DFT results

At the HSE06-D3(BJ)//r²SCAN+rVV10 level, the reaction Ga(dmae)* + Cl* + Hdmae(g) → Ga(dmae)2* + HCl(g) (dmae = 2-dimethylaminoethoxide) at a top Ga atom (originally bonded to 3 N and 2 Cl) on GaN(0001), with three Cl for every four top Ga atoms (1.05 nm² cell) (remark: not checked against measurements; a state may be metastable; crowded by its periodic images; the polar slab has an unscreened field) shows a reaction energy of the ligand's uptake of 0.55 eV.

According to harmonic transition-state theory on rev-vdW-DF2, CH3N(CH3)CH2CH2N(CH2)CH2* → CH3N(CH3)CH2CH2NCH2* + CH2* on Co/Si-terminated CoSi2(110) (remark: this method missed its lab check on barriers) has a log10 of the forward rate constant in s⁻¹ (200 °C) of 7.7, a log10 of the forward rate constant in s⁻¹ (300 °C) of 8.7, a log10 of the forward rate constant in s⁻¹ (400 °C) of 9.5 and a log10 of the backward rate constant in s⁻¹ (300 °C, per site at unit coverages) of -1.2.

At the r²SCAN+rVV10 level, the reaction 1/2 Br2(g) → Br(surface) on iridium (100) surface, bare before adsorption, with 6.8 × 10¹⁴ Br atoms/cm² adsorbed (1.18 nm² cell) (remark: this method missed its lab check) shows a mean reaction energy (from zero up to this coverage) of -2.22 eV and a mean reaction energy (from 3.4 per nm² up to this coverage) of -2.14 eV.

According to r²SCAN molecular dynamics, one impact of a neutral 15 eV Ar atom on bare TiN(100) (incident along the normal, aimed at a point 0.1 Å from the middle of the widest gap between the top atoms, on a line that passes 1.40 Å from N at the top and 1.58 Å from N at the top, slab at 0 K) (remark: one trajectory, not a mean) has a greatest depth of the Ar (below the host's highest atom, negative above it) of -0.84 Å, a closest approach of the projectile to any N atom of 2.06 Å, a closest approach of the projectile to any Ti atom of 1.94 Å, a greatest recoil energy of any of the slab's Ti atoms of 1.87 eV and a greatest recoil energy of any of the slab's N atoms of 1.19 eV.

At the r²SCAN+rVV10 level, an isolated slab with 6 metal-atom layers built from bulk ferroelectric Pca21 Hf0.5Zr0.5O2 in the (001) orientation (polar axis c, Hf and Zr in alternate planes, 1×2 cell, with 2 × (OH⁻ added on the positive face and H⁺ added on the negative face), doped with 2 Dy for Hf and 1 O vacancy per 53 Å² cell, dopants in the outermost cation layer at the polarization's positive face) (remark: not checked against measurements; includes a lasting rearrangement of the host; sensitive to the arrangement of H) shows a change on doping in the vacuum-level step (polarization's positive face minus polarization's negative face) of -0.19 eV.

According to r2SCAN, a Si vacancy with added 4 H near the interface of SiO2 on 4H-SiC(11-20) (2.3 Å into the 4H-SiC from interface 1) (remark: one site in one model; the defect moves or rebonds away from this site; its rebonding leaves an atom further out short of a bond; not checked against measurements) has a binding energy (positive if bound) relative to 4 separate atoms of interstitial H 6.8 Å into the 4H-SiC (Fermi level at the VBM of 4H-SiC) of 7.60 eV and a binding energy (positive if bound) relative to 4 separate atoms of interstitial H 6.8 Å into the 4H-SiC (Fermi level at mid-gap of 4H-SiC) of 14.85 eV.

At the PBEsol level, Mn diffusion along the Σ17 (410)[001] symmetric tilt grain boundary in fcc Cu (remark: the same calculation in r2SCAN missed its lab check; may depend on the cell's width) shows an activation energy including any defect formation (along [001]) of 1.11 eV, an activation energy in the easiest direction minus the bulk's of -0.92 eV and an activation energy in the easiest direction minus the bulk's, plus the segregation energy of -1.31 eV.

At the r2SCAN level, H at an interstitial site adjacent to a Ti-on-Hf substitution in m-hafnium dioxide (net spin 0 μB at charge -1 and 1 μB at charge -2, in a metastable form at charge -2) (remark: one charge is never the lowest (negative U); the pair isn't bound at some charges; the host also self-traps holes; such values missed their lab check) shows an emission width at 0 K (hole capture at charge -2) of 0.51 eV.

According to r2SCAN, sphalerite-type AlN with B and Y occupying 4.17% and 4.17% of the cation sublattice, respectively (stress-free, one quasi-random Al44B2Y2N48 cell) (remark: not checked against measurements) has an energy relative to the wurtzite phase of 55.3 meV per formula unit.

At the PBE0-D3(BJ)/SMD//B3LYP-D4 level, the aqueous cleavage of the Si-N bond of Si(OSi(OH)3)(OH)2-NHSiH3 (a cluster model of nitride with silica on it) by H3PO4 with H3O⁺ (3 further explicit waters, etchant at 1 mol/L, its parts already together, associative path) (remark: this method missed its lab check) shows a Gibbs energy of the reactant complex relative to the separated reactants (25 °C) of 5.1 kJ/mol, a Gibbs energy of the first transition state relative to the separated reactants (Si-O forms, 25 °C) of 21.4 kJ/mol, a Gibbs energy of the intermediate relative to the separated reactants (adduct, 25 °C) of -4.0 kJ/mol, a Gibbs energy of the second transition state relative to the separated reactants (Si-N breaks, 25 °C) of 11.6 kJ/mol and a Gibbs energy of the product complex relative to the separated reactants (25 °C) of -54.4 kJ/mol.

According to r2SCAN, the (100) surface plane of BaTiO3 (barium titanium oxide) (P4mm) (tetragonal perovskite structure, 15.9 Å slab, relaxed in the 1×1 cell, cut between atomic planes 1.99 Å apart, with Ti and O outermost on one side and Ba and O on the other, on the side cut with Ti and O outermost, for the outermost O atom) (remark: in r2SCAN the structure is unstable, or nearly so, even before it's strained; may depend on the slab's thickness) has an outward displacement from the bulk site of 0.02 Å.

At the ωB97M-V/C-PCM//B3LYP-D4 level, Si-O bond breaking by H2O in the water-solvated Si(OSiH3)(OH)2-OSiH3 cluster model of SiO2 (1 further explicit water, in pure water, associative path) (remark: this method missed its lab check) shows a Gibbs energy of the reactant complex relative to the separated reactants (25 °C) of 13.5 kJ/mol, a Gibbs energy of the first transition state relative to the separated reactants (Si-O forms and 2 H transfers, 25 °C) of 113.0 kJ/mol, a Gibbs energy of the intermediate relative to the separated reactants (adduct, 25 °C) of 77.9 kJ/mol, a Gibbs energy of the second transition state relative to the separated reactants (Si-O breaks, 25 °C) of 77.4 kJ/mol and a Gibbs energy of the product complex relative to the separated reactants (25 °C) of 29.4 kJ/mol.

According to r²SCAN+rVV10, the band of the twist of GeH2 bonded to Ge and Si (one mode per cell) at the reacting site after the step Ge2H6(g) → Ge2H5* + H* (at two bonded surface atoms (bare Si and bare Si)) on otherwise hydrogen-terminated Si(110) surface (1.3 nm² cell) (remark: the product may have lower forms) has a harmonic wavenumber of 642 cm-1 and a harmonic wavenumber with D in place of H of 465 cm-1.

According to r2SCAN, Al on Sc's site next to a vacancy of Sc in cubic Sc2O3 (Ia-3) (charge 0, C1 symmetry, atom: the defect's Al, with 5 O as neighbours) has a single-atom (Einstein) wavenumber (stiffest axis, with all other atoms held) of 477 cm-1, a single-atom (Einstein) wavenumber (middle axis, with all other atoms held) of 449 cm-1 and a single-atom (Einstein) wavenumber (softest axis, with all other atoms held) of 350 cm-1.

At the r²SCAN with HSE06 band edges level, a Pd-on-Al substitution in CuAu-ordered AlGaAs2 (P-4m2) (an ordered alloy, with the pure elements as reservoirs) (remark: not checked against measurements) shows a formation energy with Fermi level in mid gap of 2.48 eV and a most stable charge with Fermi level in mid gap of -1 e.

According to PBEsol, the band of the Sn-O stretch of O bonded to Hf and two Sn (mixed with the skeletal bend at Hf bonded to three Cl and three O; skeletal bend at Sn bonded to six O; one mode per cell) at the reacting site after the step HfCl4 → HfCl3* + Cl* on bare rutile SnO2(110) (1.3 nm² cell) (remark: the product may have lower forms) has a mean length of the stretching bonds of 2.132 Å.

According to r2SCAN, H at an interstitial site in cubic boron monoarsenide (charge +1, Cs symmetry, local vibrational mode: the highest of 3, an asymmetric B-H-As stretch) (remark: rough, as the stretch pulls hard on its neighbours) has a harmonic wavenumber of 2318 cm-1, a harmonic wavenumber (64-site cell, one k-point) of 2243 cm-1, a harmonic wavenumber (D in place of the defect's H) of 1660 cm-1 and a harmonic wavenumber (¹⁰B in place of ¹¹B at a B 1.26 Å from the defect's H) of 2320 cm-1.

According to DD-PBE0 on r²SCAN geometries, interstitially incorporated Ti in amorphous HfAl2O5 (charge +2, Fermi level at mid-gap, mean over cells' lowest sites) (remark: not checked against measurements; a learned potential made the glass; the glass settled further in some cells) has a solution energy (against a free Ti atom) of -6.31 eV.

According to RPBE//rev-vdW-DF2, *BHCl → *BH + *Cl over Rh(100) (remark: not checked against measurements) has a reaction energy (each species adsorbed separately) of -1.14 eV.

According to r2SCAN, the Cl-O pair (Cl off-centre on a vacant Ru site and interstitial O) in Ru (ruthenium) (P63/mmc, no. 194) (supercell with 96 lattice sites) (remark: not checked against measurements; may include binding to the vacancy beside Cl; the interaction reaches far, so further shells and periodic images may matter; only an order of magnitude, with no vibrational entropy) has a log10 of the equilibrium pairing constant (the pairs' concentration over the product of the lone atoms', all per host atom, in dilute solution at 100 °C) of 19.0 and a log10 of the equilibrium pairing constant (the pairs' concentration over the product of the lone atoms', all per host atom, in dilute solution at 400 °C) of 10.4.

At the HSE06 level, interstitial H at the interface between SiO2 and Si0.5Ge0.5(001) strained to the Si lattice (0.9 Å into the amorphous SiO2 from interface 2, bonded to 1 O at charge +1, bonded to 1 Si at charge -1) (remark: one site in one model; its rebonding leaves an atom further out short of a bond; this method missed its lab check) shows a transition level above valence band of amorphous SiO2 (0/-1) of 5.01 eV and a transition level below conduction band of amorphous SiO2 (0/-1) of 2.46 eV.

At the HSE06-D3(BJ)//r²SCAN+rVV10 level, a neutral S atom on C's site in clean diamond(001)-2×1 slab (1.01 nm² cell) (remark: r2SCAN+rVV10 missed its lab check; a carrier lies partly on the slab's underside; its electronic state is in doubt; the reference's carrier lies at the surface, so it depends on that one's depth) shows a segregation energy from the ninth atomic layer to the top atomic layer (negative if favourable) of -10.34 eV, a segregation energy from the ninth atomic layer to the third atomic layer (between the dimer rows) (negative if favourable) of -3.71 eV, a segregation energy from the ninth atomic layer to the third atomic layer (under a dimer row) (negative if favourable) of -3.87 eV, a segregation energy from the ninth atomic layer to the fourth atomic layer (between the dimer rows) (negative if favourable) of -2.62 eV, a segregation energy from the ninth atomic layer to the fourth atomic layer (under a dimer row) (negative if favourable) of -1.82 eV and a segregation energy from the ninth atomic layer to the sixth atomic layer (negative if favourable) of -0.57 eV.

At the LAK ΔSCF on r²SCAN geometries level, an O atom (neighbours In at 2.05 Å (which has 4 O), In at 2.16 Å (5 O), In at 2.31 Å (6 O), In at 2.35 Å (6 O); 2.18 Å from the defect) at an O vacancy (charge +2; the missing O was bonded to 3 In and 1 Ga; nearest metals In at 2.4 Å, In at 2.4 Å, Ga at 2.5 Å, In at 2.6 Å and Ga at 3.1 Å) in amorphous In-Ga-O with In:Ga = 1:1 (remark: not checked against measurements; a learned potential made the glass; includes a lasting rearrangement of the glass; without the cell's charged background, about 0.2 eV higher per unit of positive charge) shows a core-level O 1s binding-energy shift (relative to its element's mean in the defect-free film) of 0.04 eV.

At the harmonic transition-state theory on rev-vdW-DF2 level, N2H4* + I* → NH2NH* + HI* on the Mo/N-terminated β-Mo2N(001) surface (remark: this method missed its lab check on barriers) shows a log10 of the forward rate constant in s⁻¹ (200 °C, per site at unit coverages) of -6.9, a log10 of the forward rate constant in s⁻¹ (300 °C, per site at unit coverages) of -3.4, a log10 of the forward rate constant in s⁻¹ (400 °C, per site at unit coverages) of -0.9 and a log10 of the backward rate constant in s⁻¹ (300 °C, per site at unit coverages) of 9.7.

According to RPBE ΔSCF on r²SCAN+rVV10 geometries, a surface Pd atom (bonded to 9 Pd, and to C of the adsorbate; 0.1 Å above the adsorbate-free surface's top heavy atom) beside intact adsorbed hexafluoroacetylacetone (enol) on bare Pd(111) (coverage 0.95 per nm²) (remark: its lab check passed, but had no case like this) has a core-level Pd 3d5/2 binding energy (from the Fermi level, calibrated to one measured line) of 335.64 eV and a core-level Pd 3d5/2 binding-energy shift (relative to the substrate's own line) of 0.55 eV.

According to r²SCAN on r²SCAN+rVV10 geometries, a surface O atom (bonded to H, and to O of the adsorbate; accepting an H bond from O, donating an H bond to O; 0.5 Å above the adsorbate-free surface's top heavy atom) beside reacted atomic O (turned into HO2 (with OH from the slab, on Si)) on α-quartz SiO2(10-10) bearing 7.6 vicinal Si-OH per nm² (coverage 0.76 per nm²) (remark: other products may be lower; less sure, as electrons probably drifted into a level that the hole pulls down) has a Bader charge of O (with the core hole, counting its charge) of -0.42 e.

At the HSE06 level, Mg on Ti's site in tetragonal SrTiO3 (I4/mcm) (net spin 0 μB at charge 0 and 1 μB at charge -1, in a metastable form at charge -1) (remark: one charge is never the lowest (negative U); depends on the cell's size; may include a distortion of the host itself; from an extrapolated curve; such values missed their lab check) shows a relaxation energy (charge 0, from the geometry of charge -1) of 4.03 eV and a relaxation energy (charge -1, from the geometry of charge 0) of 4.23 eV.

According to HSE06 ΔSCF on r²SCAN+rVV10 geometries, a surface F atom (bonded to B of the adsorbate; 1.1 Å above the adsorbate-free surface's top heavy atom) beside reacted BCl3 (split into BCl2F (with F from the slab, with no bond to the surface) and Cl (on Al)) on AlN(10-10), with one F on each top Al and one H on each top N (coverage 1.08 per nm²) (remark: its lab check passed, but had no case like this; other products may be lower) has a core-level F 1s binding energy (from the vacuum level of the adsorbate-free surface, calibrated to one measured line) of 693.35 eV.

According to transition-state theory on r²SCAN-D4//PBE0-D3(BJ), the gas-phase reaction SiH3Ph → SiH2 + C6H6 (remark: not checked against measurements) has a log10 of the high-pressure rate constant in s⁻¹ (200 °C) of -15.2, a log10 of the high-pressure rate constant in s⁻¹ (300 °C) of -10.1 and a log10 of the high-pressure rate constant in s⁻¹ (400 °C) of -6.6.

According to r2SCAN, an In atom (bonded to 5 O; 3.70 Å from the defect) at an O vacancy holding one H (charge -1; as H on metal; the missing O was bonded to 1 In and 2 Ga; nearest metals In at 1.7 Å, Ga at 1.9 Å, Ga at 1.9 Å, Ga at 3.2 Å and Ga at 3.6 Å) in amorphous In-Ga-Zn oxide (In:Ga:Zn = 1:4:1) (remark: not checked against measurements; a learned potential made the glass; metals trap two of the electrons, and in HSE06 such forms are almost never as stable as charge +1; without the cell's charged background, about 0.2 eV higher per unit of positive charge; with the core hole its sign may differ) has an initial-state In 1s binding-energy shift (relative to its element's mean in the defect-free film) of 0.05 eV and an initial-state In 1s binding-energy shift (relative to the same atom without the defect) of -0.17 eV.

According to PBEsol on r²SCAN geometries, interstitial Fe in ZrB2 (P6/mmm) (remark: not checked against measurements; may not be converged with the cell's size; it pushes an atom of B off its site) has a solution energy (against bulk Fe) of 7.14 eV.

At the r²SCAN ΔSCF on r²SCAN+rVV10 geometries level, a C atom (bonded to H, N and C; one of 2 alike) of intact adsorbed pyridine on fluorinated wurtzite ZnO(10-10) slab, 11.9 F per nm² (coverage 0.75 per nm²) (remark: its lab check passed, but had no case like this; the surface is metastable, as it has a lower form; a bond of the surface opens) shows a core-level C 1s binding energy (from the vacuum level of the adsorbate-free surface, calibrated to one measured line) of 292.48 eV.